[LDA] TiVGe (I4/mmm), neutral missing Ge atom, 30-atom cell, from the pure elements (remark: doubtful: it includes the strain energy of another functional's geometry): E_f = 4.22 eV
[LDA] Y2HfPt3Si4 (P-4m2), neutral Hf self-interstitial, 30-atom cell, from the pure elements (remark: doubtful: it includes the strain energy of another functional's geometry): E_f = 2.03 eV
[r²SCAN+rVV10] V2WTa2C5 (R3m), neutral V vacancy (site 2 of 2), 40-atom cell, from the pure elements (remark: doubtful: the cells may differ in a second way, such as a distortion that only some of them made, so their differences needn't come from the stated change): E_f = 4.44 eV
[r²SCAN] SrSbAsO6 (P312), neutral H in an interstitial position, 27-atom cell, from the pure elements: E_f = 1.13 eV
[HSE06] In2Al4P5As (P3m1), neutral As-on-P antisite (site 4 of 5), 48-atom cell, from the pure elements (remark: doubtful: it includes the strain energy of another functional's geometry): E_f = 0.10 eV
[r²SCAN] In4SbSe3 (I4/mmm), neutral missing Se atom (site 1 of 2), 32-atom cell, from the pure elements: E_f = 1.89 eV
[PBEsol] SrCuGe (P63/mmc), neutral missing Ge atom, 24-atom cell, from the pure elements: E_f = 1.79 eV
[LDA] Mg2ScGe (P4/mmm), neutral Mg-on-Ge antisite, 32-atom cell, from the pure elements (remark: doubtful: it includes the strain energy of another functional's geometry): E_f = 1.37 eV
[BEEF-vdW] La2IrAgZn (P-1), neutral Zn on the La site (3-fold site), 30-atom cell, from the pure elements (remark: doubtful: it includes the strain energy of another functional's geometry): E_f = 1.10 eV
[PET-OMat-S (machine-learned potential)] MoMnIr2 (P4/mmm), neutral missing Mo atom, 32-atom cell, from the pure elements: E_f = 2.21 eV
[MACE-MPA-0 (machine-learned potential)] Sn4GeSi9 (Cm), neutral O interstitial, 42-atom cell, from the pure elements: E_f = -3.11 eV
[HSE06] FeAl2 (Fd-3m), neutral missing Al atom (12-fold site), 24-atom cell, Al-rich (remark: doubtful: it includes the strain energy of another functional's geometry): E_f = 2.91 eV
[HSE06] Sc3PdAg3O8 (C2/m), neutral missing Ag atom (site 2 of 2), 30-atom cell, from the pure elements (remark: doubtful: it includes the strain energy of another functional's geometry): E_f = 1.87 eV
[PBEsol] Ta2Te3, neutral Ta vacancy (11-fold site) in a sheet, 30-atom cell, Ta-rich: E_f = 1.63 eV
[MACE-MPA-0 (machine-learned potential)] AgAl5 (P3m1), neutral Al self-interstitial, 48-atom cell, Al-rich (remark: doubtful: the cell, or its vacuum, may be too small for this result): E_f = 2.26 eV
[r²SCAN] Sn4GeTe5 (C2/m), neutral Li in an interstitial position, 30-atom cell, from the pure elements: E_f = -0.31 eV